Nb3Se (Pm-3n) was studied in vdW-DF3-opt1, where its average DOS within approximately ±0.4 eV of the Fermi level equals 0.584 states/eV per atom and its maximum phonon frequency at Γ (simulation cell) equals 279.1 1/cm.
Within optB88-vdW, WNbS4 (P2/m) is found to have an average DOS within approximately ±0.4 eV of the Fermi level of 0.473 states/eV per atom.
TaNb2Hg6In3 (Cmmm) (on the lattice of TaNb2Au6In3) was studied in DFT (PBEsol), where its average DOS within approximately ±0.4 eV of the Fermi level equals 0.632 states/eV per atom.
Mg5CaGe2O2 (Imm2) was studied in HSE06 hybrid DFT, where its average DOS within approximately ±0.4 eV of the Fermi level equals 0.042 states/eV per atom and its mixing enthalpy with respect to Imma Ca3GeO and Imma Mg3GeO equals 30.64 meV atom⁻¹.